Computed values

Within GLLB-SC, GeHf$_2$O$_8$Sn in I$\bar{4}$m2 (strained +2.25% in shear between [110] and [001]) is found to have a m$_e$* of 0.47 mₑ.

C6H10INO2 in P-1 (at 4 GPa) was studied in HSE06+D3(BJ) (remark: doubtful), where its m$_e$* equals 3.06 mₑ.

Ca$_2$SSb$_2$Sr$_2$ in I4/mmm (strained +6.75% in shear between [001] and [110]) was studied in GLLB-SC, where its m$_e$* equals 0.32 mₑ.

CdRb$_2$SnTe$_4$ in I$\bar{4}$2m was studied in HSE06, where its m$_e$* equals 0.36 mₑ.